Within optB88-vdW, monoclinic C2 N1 Nb1 Ta2 [Cm] (remark: doubtful: it includes the strain energy of another functional's geometry) is found to have a Ta2NbN3–Ta2NbC3 mixing energy (Amm2 endmembers as reference) of -21.37 meV per atom.